* Pb$_2$Cd$_2$S$_3$Se (R3m): DFT-HSE06 theoretical E$_g$ (direct) 1.612 eV
* SrAuO$_2$ (C2/m), under uniaxial strain of -1.5% in the [010] direction, other dimensions fixed: GW (G0W0 from LDA) theoretical E$_g$ (direct) 3.257 eV
* SrSb$_4$O$_6$Br$_2$ (I4/mmm), -0.75% biaxial strain parallel to (001): HISS+SOC theoretical E$_g$ (direct) 2.020 eV
* SnGeO$_4$ (I-4m2): DFT-HSE06 theoretical E$_g$ (direct) 3.905 eV, G$_{VRH}$ 71.98 GPa, Hill Young's modulus E$_H$ 191.0 GPa, elastic constant C$_{11}$ 323.0 GPa, elastic constant C$_{12}$ 96.27 GPa, elastic constant C$_{13}$ 139.2 GPa
* AgAl2AsSe2 (I-4m2): DFT-HSE06 theoretical E$_g$ (direct) 1.888 eV, hole effective mass (harmonic mean over directions) 0.393 m0
* GeCl$_4$ (I-42m), at p = 6 GPa: HSE06+D3 theoretical E$_g$ (direct) 5.432 eV
* gamma-CuI: GW (G0W0 from PBE) theoretical E$_g$ (direct) 1.805 eV; vs measured: band gap = 3.12 eV (γ, zincblende, 0 K, direct)
* Zn$_8$S$_5$Se$_2$Te (P3m1): PBE0 theoretical E$_g$ (direct) 1.859 eV, median optical transition energy 7.462 eV
* InBN$_2$ (R3m): DFT (LDA) theoretical E$_g$ (direct) 0.856 eV
* NaLiPb$_2$Cl$_6$ (R3): DD-RSH-CAM theoretical E$_g$ (direct) 6.006 eV
* Sb4Ta2O11 (P-1): DFT-r2SCAN theoretical E$_g$ (direct) 3.060 eV
* In$_3$Al$_3$P$_2$As$_4$ (P3m1), +1.5% biaxial strain parallel to (0001): Hartree-Fock theoretical E$_g$ (direct) 7.070 eV